Calculations on orthorhombic Ba₂MnTiO₅ [Ima2] (start: HSE06) with DFT (HSE06) yield a bandgap of the HSE06 calculation used as input to G0W0 of 2.41 eV. With DFT (HSE06), we obtain for rhombohedral ZnFe(CO₃)₂ [R-3] (start: HSE06) a bandgap of the HSE06 calculation used as input to G0W0 of 4.00 eV.